Computed values

1. Ru(acac)2(CO)2 adsorbed on Ru(10-15), acac: acetylacetonate: rev-vdW-DF2 (remark: some starts fell apart, so it may be short-lived) shortest ruthenium-ruthenium bond from adsorbate to surface 2.78 Å